[RPBE] ZrSi2 in Cmcm, V_Zr (remark: the same calculation in r2SCAN missed its lab check on diffusion in compounds): defect formation energy (effective), E_f^eff, for the on-stoichiometry crystal at 300 °C = 1.02 eV
[HSE06] interstitial N2 in a-InGaZnO with In:Ga:Zn = 10:1:1, EF = E_CBM, with respect to N2(g), site bordering a void, geometry at charge 0: N2 molecule, one N with d(N–In) = 2.61 Å, the other without metal bonds (remark: a learned potential made the glass; not checked against measurements; without dispersion; one site in one model): E^f (q = 0) = 1.84 eV
[RPBE-D3//r2SCAN+rVV10] SiMe2(NMe2)2 adsorbed on bare Si0.5Ge0.5(100), with buckled dimers (p(2×2)), 0.82 intact molecules per nm² (remark: the same calculation in r2SCAN+rVV10 missed its lab check; one random arrangement of the alloy; at best metastable, as a reacted form is lower in r2SCAN+rVV10): adsorption energy E_ads (negative = exothermic) = -1.22 eV
[r2SCAN ΔSCF on r2SCAN+rVV10 geometries] bare Cu(111) surface, Cl atom (bonded to Mo, and to 2 Cu of the surface; one of 2 alike) of intact adsorbed MoOCl4, surface coverage 1.14 nm⁻² (remark: not checked against measurements; at best metastable, as a reacted form is lower): Cl 2p3/2 core-electron binding energy shift (ΔCEBE) relative to Cl bound to Mo in an isolated MoOCl4 molecule once the adsorbate-free substrate's work function is added = -2.18 eV, initial-state contribution to the Cl 2p3/2 core-level shift relative to Cl bonded to Mo in gas-phase MoOCl4, with the work function of the adsorbate-free surface added = 0.17 eV, screening term in ΔEB(Cl 2p3/2) relative to Mo-bound Cl in MoOCl4(g), with the adsorbate-free work function φ added to the Fermi-referenced EB = -2.35 eV
[r2SCAN+rVV10] freestanding (001)-oriented tetragonal ZrO2 (P42/nmc) thin film with a thickness of 2 cation layers, bare slab, lateral cell dimensions optimized, areas based on the original cut, indices in the 3.6 × 3.6 × 5.2 Å basis (remark: not checked against measurements): avg. cation Bader charge, cation layer no. 1 from surface, avg. of both faces = 2.61 e
[RPBE + transition-state theory with a kT/h prefactor] a C dangling bond (backed by three C, a C on a Si site of the top layer) near the interface of SiO2 on the polar faces of 4H-SiC (model 4), 0.9 Å into the 4H-SiC from interface 1, the Si face, (0001), of 4H-SiC against SiO2, total charge 0, reaction: C-H → bare C + H in a nearby bond (remark: one path at one site in one model; the products have a lower arrangement; the same calculation in HSE06 missed its lab check): log10 kr (s⁻¹, ZPE-corrected, T = 125 °C) = 0.9, log10 kr (s⁻¹, ZPE-corrected, T = 400 °C) = 6.0
[r2SCAN + transition-state theory with r2SCAN vibrations] Al adatom on the terminating Al layer of P21/m-phase AuAl(001), ideally cleaved surface, lowest-energy termination, cell angle β = 92° (remark: this method missed its lab check on pure metals' adatoms; its lowest form is Al on Au's site plus Au adatom; may include the magnetism of the slab's underside; this ideal face wouldn't be stable in equilibrium): log₁₀(D⊥ / cm² s⁻¹) of the defect at 300 °C, perpendicular to [010] = -7.4
[r²SCAN] quartz (SiO2) in P3221, (Mg_Si + S_O) complex, in the q = -2 charge state (remark: such values missed their lab check): Si 2p binding energy shift relative to defect-free bulk in the initial-state approximation (single atom 3.4 Å from the defect centre) = -2.48 eV, O 1s binding energy shift relative to defect-free bulk in the initial-state approximation (single atom 3.6 Å from the defect centre) = -1.69 eV, initial-state Si 2p core-level binding-energy shift relative to the perfect crystal (single atom 3.7 Å from the defect center, lower value of the 2 inequivalent sites at that distance) = -2.43 eV, Si 2p BE(defective) − BE(pristine), initial state only, single atom, higher-valued of 2 kinds of site at 3.7 Å from the defect centre = -1.41 eV, initial-state O 1s core-level binding-energy shift relative to the perfect crystal (single atom 3.8 Å from the defect center, lower value of the 2 inequivalent sites at that distance) = -1.53 eV, O 1s BE(defective) − BE(pristine), initial state only, single atom, higher-valued of 2 kinds of site at 3.8 Å from the defect centre = -1.33 eV
[r2SCAN-D4//ωB97X-D3(BJ)] dissociative attachment of an electron to an isolated SnCl2(thf) molecule to give SnCl(thf) and an atomic chlorine anion, thf: tetrahydrofuran (remark: not checked against measurements): Eth (thermochemical, 0 K) = 0.59 eV
[scalar-relativistic r2SCAN] an isolated pair of neutral Br and Ru atoms, lowest electronic state found, spin-unrestricted: ⟨S**2⟩ at r = 0.3 Å = 0.75, ⟨S**2⟩ at r = 0.35 Å = 0.75, ⟨S**2⟩ at r = 0.4 Å = 0.75, ⟨S**2⟩ at r = 0.45 Å = 0.76, ⟨S**2⟩ at r = 0.5 Å = 0.76, ⟨S**2⟩ at r = 0.6 Å = 0.76
[rev-vdW-DF2] P at the Se site of monolayer PdSe2 in the pentagonal phase (free-standing) (remark: such values missed their lab check): (+/0) defect level above the top of the valence band = -0.06 eV, (+/0) defect level below the bottom of the conduction band = 1.45 eV, (+1/0) charge transition level relative to the vacuum level = -5.65 eV, (0/-) defect level above the top of the valence band = 1.06 eV, (0/-) defect level below the bottom of the conduction band = 0.33 eV, (0/-1) charge transition level relative to the vacuum level = -4.54 eV
[PBEsol ΔSCF on r2SCAN geometries] 2H-AlN, As_Al, charge +2, atom: N with 1 As at 1.82 Å and 3 Al at 1.97 to 1.99 Å, 1.8 Å from the defect (remark: such values missed their lab check): N 1s binding energy shift with respect to the pristine bulk = 2.34 eV